compound & system & functional & remark & IR intensity per cell with the field normal to the surface [km/mol] \\
\hline
α-cristobalite SiO2(101) surface with 4.9 single silanol groups per nm² & band of the O-H stretch of hydrogen-bonded OH bonded to Si (2 modes per cell) at the reacting site before the step Hf-O-H* + SiH(NMe2)3 → Hf-O-SiH(NMe2)2* + HNMe2 (earlier: HfCl4 binds at O-H and loses Cl as HCl, then H2O replaces the grafted group's Cl with OH, releasing HCl (three times)), 1.6 nm² per periodic cell & rev-vdW-DF2 & not checked against measurements & 440 \\
β-Si3N4(0001) with 6.0 NH2 and 6.0 NH per nm² & band of the symmetric Mo-F stretch of F bonded to Mo (mixed with the motion of the slab's own bonds; one mode per cell) at the reacting site after the step N-H* + MoF6 → N-MoF5* + HF, 1.5 nm² cell & r2SCAN+rVV10 & not checked against measurements; other bonds also changed, which the equation doesn't show; the product may have lower forms; less sure, as it couples to atoms that were held & 35 \\